Computed values

Crystal	Space group	System	Theory	γ_surf [J/m^2]
RuO2 (ruthenium dioxide)	No. 136	(110) face	DFT-PBEsol	1.3